Computed values

When CrW3C2N2 [P3m1, trigonal] is calculated with HSE06, the formation energy is 0.0 eV per atom. We ran HSE06 on SrPdSe [I41md, tetragonal] and found that its theoretical minimum direct band gap is 0.827 eV.